First-principles data

Calculations on the cleavage of the Si–H bond in the silicon cluster model SiH(SiH3)2–H by HF in aqueous solution (etchant 1 mol dm⁻³, 1 additional explicit solvent water, direct route with no adduct) with DLPNO-CCSD(T)/CBS//B3LYP-D4 plus ωB97M-V/SMD solvation (remark: this method missed its lab check; the change with temperature is unreliable) yield a decadic logarithm of the Eyring–Polanyi rate per bond in s⁻¹ at 80 °C with etchant at 1 mol dm⁻³ of -12.0.
With r²SCAN+rVV10, we obtain for W(NtBu)2(NMe2)2 adsorbed on Si(111), with one Cl on each top Si atom (non-dissociative adsorption, θ = 0.65 nm⁻²) (remark: the gap nearly closes, so it's sensitive to the cell and method) a d_min(H_ads···Cl_surf), nonbonded of 2.90 angstrom.
Calculations on the reaction Si3H8(g) → SiH(SiH3)2* + H* (dissociative adsorption; SiH(SiH3)2 goes to the Sn atom and H to the Ge atom) at neighbouring atoms of two dimers in one row (bare Ge and bare Sn) on unpassivated, adsorbate-free Ge(001) surface, 2×1 (slab model with a 2.56 nm² lateral cell) with RPBE//r²SCAN+rVV10 (remark: not checked against measurements; a state with two lone dangling bonds may have a lower, spin-polarized form) yield an E_rxn (product vs. separated reactants) of -0.20 eV.
With LAK ΔSCF on r²SCAN geometries, we obtain for an added Cl atom (bonded to 2 Al at 2.22 to 2.49 Å and 1 Mo at 2.48 Å; 2.2 Å into the amorphous Al2O3 from the electrode's outer plane) at interstitial Cl (2.2 Å into the amorphous Al2O3 from the electrode's outer plane) in a stack of amorphous Al2O3 sandwiched between Mo(110) electrodes with 6.2 additional O atoms/nm² (remark: atoms' shifts narrowly missed their lab check; one small model of the interface; the stack has a lower, rebuilt form; includes a wider rearrangement of the stack; the oxide's binding energies are probably too high) a Cl 2p3/2 XPS peak position in binding energy (E_F = 0, calibrated to one measured peak) of 199.89 eV.
With rev-vdW-DF2, we obtain for an ordered monolayer of the carboxylic acid C11H5F17O2 (R-COOH → RCOO* + ½ H2, R = 1H,1H,2H,2H-perfluorodecyl) on unmodified rhenium (0001) (Γ = 2.54 molecules nm⁻², 1/cell) (remark: this kind of calculation missed its lab check) a SAM thickness (uncoated surface's top atom to molecules' top atom, H atoms excluded) of 11.8 angstrom.
Calculations on Mg and W co-doped wurtzite AlN (25% and 8.33% of cation sites, respectively) (unstressed, one Al32Mg12W4N48 SQS, uniform polarity inversion across the flat-layer hexagonal state) with PBEsol (remark: not checked against measurements; an electronic state is unsure; a structure has almost no gap, so the k-mesh may be too coarse) yield an activation barrier for ferroelectric switching of 84.1 meV per formula unit and an energy difference between the reversed and initial states at fixed dopant positions of 22.2 meV per formula unit.
Calculations on an ordered monolayer of the phosphonic acid C8H19O3P (R-PO(OH)2 → RPO3H* + ½ H2, R = octyl) on unmodified copper (110) (Γ = 4.46 molecules nm⁻², 2/cell) with rev-vdW-DF2 (remark: this kind of calculation missed its lab check; such changes were mostly too negative; a thicker slab binds a little more weakly) yield a work function shift relative to the uncoated surface of -0.47 eV.
Calculations on the ligand transfer F* + HCOOH → HCOO* + HF, which hands HCOO to a top Si atom (originally bonded to 3 O and 1 F) on alpha-cristobalite SiO2 (101) surface bearing 4.9 F per square nanometre (periodic surface cell, 1.63 nm² in area) with RPBE//r²SCAN+rVV10 (remark: not checked against measurements) yield an initial-state adsorption energy E_ads (negative values indicate binding) of 0.05 eV, a reaction energy from the separated reactants to the separated products of 0.70 eV, a reaction energy from the separated reactants to the adsorbed products, before desorption of 0.61 eV and a desorption energy (E_des) of the gas-phase product of 0.10 eV.
With PBEsol on r²SCAN+rVV10 geometries, we obtain for perovskite BaZrO3 with 1 La for Ba and 1 N for O in 8 formula units (lowest arrangement found, stress-free, space group C2, pseudocubic axes a ≤ b ≤ c) (remark: not checked against measurements) a mean Born effective charge Z*_aa of Zr of 5.99 e, an average Born effective charge of Zr along the b axis of 5.99 e, an average Born effective charge of Zr along the c axis of 6.18 e, a mean Born effective charge Z*_aa of O of -2.97 e, an average Born effective charge of O along the b axis of -2.97 e and an average Born effective charge of O along the c axis of -2.92 e.
With RPBE//r²SCAN+rVV10, we obtain for the reaction O-H* + TiCl4 → O-TiCl3* + HCl (first ligand exchange) on hydroxylated α-Al2O3(1-102) slab carrying 4.1 terminal OH and 4.1 bridging OH groups per square nanometre (simulation box cross-sectional area: 1.22 nm2) (remark: not checked against measurements) an initial-state adsorption energy ΔE_ads (negative if energetically favourable) of -0.10 eV.
Calculations on the reaction Al-O + H2O → Al-OH + H-O of one molecule with one Al-O bond in amorphous LaAlO3 (at one 1.76 Å bond picked for a low transition state and for a low product, with the attacked Al bonded to 4 O, and the leaving O to 2 Al and 1 La at angles of 95° and 121° to the bond) with r²SCAN+rVV10 (remark: a learned potential made the glass; other bonds change too; the attacked bond doesn't fully break; the energy may include a settling of the glass) yield a zero-point energy correction to the transition-state energy relative to the free gas and the empty glass of 0.00 eV and a ΔZPE of reaction (vs. free molecule + bare glass) of 0.10 eV.
Calculations on an O atom (bonded to 4 In; 3.07 Å from the defect) at interstitial H (charge -1; as H on metal; nearest metals In at 2.0 Å, In at 2.1 Å, In at 2.4 Å, In at 2.8 Å and In at 3.3 Å) in amorphous In2O3 with HSE06 on r²SCAN geometries (remark: such values missed their lab check; a learned potential made the glass; usually not the lowest form at this charge) yield a ¹⁷O C_Q of -2.03 MHz.